Simulation summary

| Compound | Symmetry | Theory | Remark | Volume [Å³/atom] |
|---|---|---|---|---|
| LiHF | C2/m, no. 12 | PBEsol | doubtful | 8.5 |
| WOBr3 (tungsten(V) oxytribromide) | C2/m, no. 12 | rVV10 | - | 25.2 |